Crystal & System & Functional & Remark & Result \\
\hline
clean Ru(0001) surface & surface Ru atom (bonded to H and 9 Ru; level with the adsorbate-free surface's top heavy atom; one of 2 alike) beside the adsorbed product of the step OMe* → H2C=O* + H* (earlier: OMe is adsorbed alone), θ = 0.99 nm⁻² & r2SCAN ΔSCF on r2SCAN+rVV10 geometries & the product may have lower forms & Ru 3d5/2 binding energy (referenced to the Fermi level, calibrated to one measured line) 279.68 eV; ΔE$_B$(Ru 3d5/2) relative to the substrate line -0.31 eV; initial-state part of BE(Ru 3d5/2) − BE(substrate Ru 3d5/2) -0.24 eV; core-hole screening contribution to the Ru 3d5/2 BE shift relative to the substrate signal -0.07 eV \\
bare RuAl(110) & surface Ru atom (bonded to H, 6 Al and 4 Ru, and to Si of the adsorbate; 0.1 Å above the adsorbate-free surface's top heavy atom; one of 2 alike) beside reacted SiH3Cl (split into SiH (on Ru), 2 × H (on Ru) and Cl (on Al and Ru)), coverage 1.00 per nm² & PBEsol ΔSCF on r2SCAN+rVV10 geometries & its lab check passed, but had no case like this; its calibration, in a metal, may not carry over; other products may be lower & Ru 3d5/2 binding energy (referenced to the Fermi level, calibrated to one measured line) 279.01 eV \\